DFT results

Crystal & Symmetry & Functional & Result \\
\hline
Sc3Ni2AgAl3 & P-62m & DFT (r2SCAN) & crystallographic density D$_x$ 4.86 g/cm³; E$_{coh}$ 4.40 eV atom⁻¹; N(E$_F$) 0.46 per eV per atom \\
Li5Si2 & R-3m & DFT-PBE & crystallographic density D$_x$ 1.52 g/cm³; energy relative to the most stable decomposition products -4 meV atom⁻¹; E$_{coh}$ 2.73 eV atom⁻¹; N(E$_F$) 0.15 per eV per atom \\
(SeCl$_3$)(SO$_3$Cl) & R$\bar{3}$ & r2SCAN+D4 & crystallographic density D$_x$ 2.54 g/cm³; energy relative to the most stable decomposition products 40 meV atom⁻¹ \\
Ca$_2$ScFe$_2$Si$_3$ & Cmcm & DFT (r2SCAN) & crystallographic density D$_x$ 3.53 g/cm³; energy relative to the most stable decomposition products 137 meV atom⁻¹; E$_{coh}$ 4.36 eV atom⁻¹; N(E$_F$) 0.42 per eV per atom \\